Computed values

We ran PBEsol on Mg2Cd [Fm-3m] and found that its volumetric mass density is 3.619 g cm⁻³, its average nearest-neighbour interatomic distance is 2.884 Å, its lattice parameter a is 6.661 Å and its average Cd-site bond length (8 nearest neighbors) is 2.884 Å.

We ran PBEsol on GePdPt$_5$Si$_5$ [Pmm2, No. 25] and found that its volumetric mass density is 12.35 g cm⁻³, its average nearest-neighbour interatomic distance is 2.446 Å, its lattice parameter a is 3.409 Å, its unit-cell edge length b is 3.431 Å, its unit-cell edge length c is 14.89 Å and its average Pt-site bond length (10 nearest neighbors) is 2.703 Å.

When Pt6GaSb [P4/mmm] is calculated with r²SCAN, the volumetric mass density is 17.90 g cm⁻³, the average nearest-neighbour interatomic distance is 2.779 Å, the lattice parameter a is 3.984 Å, the unit-cell edge length c is 7.959 Å and the average Sb-site bond length (12 nearest neighbors) is 2.849 Å.

When TaNbCN [P3m1] is calculated with PBE, the volumetric mass density is 11.07 g cm⁻³ and the average nearest-neighbour interatomic distance is 2.246 Å.

Experimentally, Ta0.5Hf0.5C (alloy, rock salt, Fm-3m) has a density of 13.6 g/cm³ (X-ray diffraction). We ran PBE on C$_2$HfTa [P4/mmm, No. 123] and found that its volumetric mass density is 13.48 g cm⁻³, its average nearest-neighbour interatomic distance is 2.270 Å, its lattice parameter a is 3.225 Å, its unit-cell edge length c is 4.539 Å and its average Ta-site bond length (6 nearest neighbors) is 2.277 Å.

When AgAuS (petrovskaite) is measured, the density is 9.44 g/cm³ (X-ray density). We ran PBEsol on AgAuS [Pnma, No. 62] and found that its volumetric mass density is 9.347 g cm⁻³, its average nearest-neighbour interatomic distance is 2.398 Å, its lattice parameter a is 7.755 Å, its unit-cell edge length b is 4.411 Å, its unit-cell edge length c is 6.999 Å and its average Au-site bond length (3 nearest neighbors) is 2.486 Å.

When Sc4Ru2InAl [Pmmm] is calculated with PBE, the volumetric mass density is 5.755 g cm⁻³, the average nearest-neighbour interatomic distance is 2.842 Å, the lattice parameter a is 3.305 Å, the unit-cell edge length b is 6.605 Å, the unit-cell edge length c is 6.924 Å and the average Ru-site bond length (8 nearest neighbors) is 2.786 Å.

When AlO$_6$ScTi$_2$ [P4/mmm, No. 123] is calculated with PBE, the volumetric mass density is 3.997 g cm⁻³, the average nearest-neighbour interatomic distance is 2.008 Å, the lattice parameter a is 5.339 Å, the unit-cell edge length c is 3.843 Å and the average Ti-site bond length (12 nearest neighbors) is 2.686 Å.